Q: What does LAK on r2SCAN geometries give for substitutional Si_(1−x)C_x (Fd-3m, x = 3.12%, [C] = 1.5×10²¹ cm⁻³) (periodic dopants in the neutral charge state, lattice vectors of the r2SCAN-relaxed undoped host, spin-orbit effects omitted) (remark: the same calculation in HSE06 missed its lab check)?
A: The calculated change in the band gap on doping (between the host-like band edges) is 0.010 eV.

Q: What does r²SCAN give for phosphorus-doped 3C-SiC (F-43m) with [P_Si] = 7.6×10²⁰ cm⁻³ (1.56% of that sublattice) (periodic dopants in the neutral charge state, lattice vectors of the r2SCAN-relaxed undoped host, spin-orbit effects omitted) (remark: the same calculation in HSE06 missed its lab check)?
A: The calculated change in the band gap on doping (between the host-like band edges) is -0.015 eV.

Task: estimate the HSE06 on r2SCAN geometries result for ZnO (space group P63mc) doped with 1.2×10²¹ cm⁻³ Mg (2.78% of the Zn sublattice) (periodic dopants in the neutral charge state, lattice vectors of the r2SCAN-relaxed undoped host, spin-orbit effects omitted) (remark: this method missed its lab check).
Answer: calculated change in the band gap on doping (between the host-like band edges) 0.062 eV

Task: estimate the TASK on r2SCAN geometries result for SiGe (F-43m) with Sn on 3.12% of the Ge sites (7.3×10²⁰ cm⁻³) (ordered alloy, periodic array of neutral dopants, at the undoped r2SCAN lattice, no spin-orbit coupling) (remark: the same calculation in HSE06 missed its lab check).
Answer: calculated change in the band gap on doping (between the host-like band edges) -0.028 eV

Q: What does HSE06 on r2SCAN geometries give for F-43m InAs containing 5.6×10²⁰ cm⁻³ of Ge_As defects (3.12% of As sites) (ordered doping with neutral centers, lattice parameters constrained to undoped r2SCAN+rVV10 values, excluding spin-orbit coupling) (remark: this method missed its lab check)?
A: The calculated change in the band gap on doping (between the host-like band edges) is -0.053 eV.

Q: What does r²SCAN give for 4H-SiC (space group P6₃mc) in which Al replaces 6.25% of the Si atoms (3.0×10²¹ cm⁻³) (ordered array of neutral impurities on hexagonal (h) sites, 4 nearest-neighbor C, pure host's r2SCAN lattice, local symmetry 3m, spin-orbit coupling neglected) (remark: the same calculation in HSE06 missed its lab check; another form is close in energy, and other methods may prefer it)?
A: The calculated change in the band gap on doping (between the host-like band edges) is -0.080 eV.

Task: estimate the LAK on r2SCAN geometries result for heavily germanium-doped SnO2 (P42/mnm) with 2.08% tin-site substitution (5.7×10²⁰ cm⁻³) (periodic dopants in the neutral charge state, lattice vectors of the r2SCAN-relaxed undoped host, spin-orbit effects omitted) (remark: the same calculation in HSE06 missed its lab check).
Answer: calculated change in the band gap on doping (between the host-like band edges) -0.074 eV

Task: estimate the TASK on r2SCAN geometries result for Si3Ge:Ga (P-4m2, [Ga] = 3.8×10²⁰ cm⁻³, 1.04% of Si sites) (ordered alloy, periodic array of neutral dopants, site beside 2 Si and 2 Ge, at the undoped r2SCAN lattice, site symmetry mm2, no spin-orbit coupling) (remark: the same calculation in HSE06 missed its lab check; another form is close in energy, and other methods may prefer it).
Answer: calculated change in the band gap on doping (between the host-like band edges) -0.050 eV

Q: What does HSE06 on r2SCAN geometries give for 4H-SiC (P63mc) with As on 2.78% of the C sites (1.3×10²¹ cm⁻³) (periodic array of neutral dopants, site beside 4 Si (hexagonal), at the undoped r2SCAN lattice, site symmetry 3m, no spin-orbit coupling) (remark: this method missed its lab check; another form is close in energy, and other methods may prefer it)?
A: The calculated change in the band gap on doping (between the host-like band edges) is -0.284 eV.

Task: estimate the TASK on r2SCAN geometries result for tin-doped 4H-SiC (P6_3mc) with [Sn_C] = 3.8×10²⁰ cm⁻³ (0.781% of that sublattice) (ordered array of neutral impurities on hexagonal (h) sites, 4 nearest-neighbor Si, pure host's r2SCAN lattice, local symmetry 3m, spin-orbit coupling neglected) (remark: the same calculation in HSE06 missed its lab check; another form is close in energy, and other methods may prefer it; other states lie between the host-like edges).
Answer: calculated change in the band gap on doping (between the host-like band edges) 0.043 eV

Q: What does r²SCAN give for F-43m GaAs containing 6.9×10²⁰ cm⁻³ of Si_Ga defects (3.12% of Ga sites) (periodic dopants in the neutral charge state, lattice vectors of the r2SCAN-relaxed undoped host, spin-orbit effects omitted) (remark: the same calculation in HSE06 missed its lab check)?
A: The calculated change in the band gap on doping (between the host-like band edges) is -0.049 eV.

Task: estimate the LAK on r2SCAN geometries result for ZnO (space group P63mc) doped with 1.2×10²¹ cm⁻³ Ti (2.78% of the Zn sublattice) (periodic dopants in the neutral charge state, lattice vectors of the r2SCAN-relaxed undoped host, spin-orbit effects omitted) (remark: the same calculation in HSE06 missed its lab check).
Answer: calculated change in the band gap on doping (between the host-like band edges) -0.007 eV